First-principles data

- Ba1 Mg2 N2, (110) slab, ≈11-Å-thick layer with the outermost Ba substituted by Sr, indices in the ordered crystal's lattice basis: hybrid DFT (HSE06) electron affinity χ 3.0 eV
- ZnSiPAs [R3m]: DFT (LDA) density of states N(E) averaged over approximately E_F ± 0.4 eV 0.262 states/eV per atom
- Ge1 Hf2 O8 Sn1 [Immm]: DFT (r2SCAN) formation energy -2.8 eV per atom
- cobalt metastannate [R32]: rigid-ion Morse (force field) single-crystal elastic constant C44 74.53 GPa
- In1 Mo3 Te3 [P6₃/m], (0001) slab, film thickness 11.5 Å: PET-OMAD-S (machine-learned potential) E_surf 0.9 J m-2
- cristobalite-type BAsO4 [I-4], neutral As vacancy, 30-atom cell: DFT-PBEsol mean outward displacement of first-shell atoms from the defect site -0.419 Å, largest displacement of a host atom 0.942 Å
- N2 O1 Ti2 Zr1 [I4mm], (110) slab, film thickness 6.6 Å: DFT (r2SCAN) WF 2.2 eV
- TaNbCN [P3m1], O substituting for N, 1 in 9: DFT-PBE density of states N(E) averaged over approximately E_F ± 0.4 eV 0.459 states/eV per atom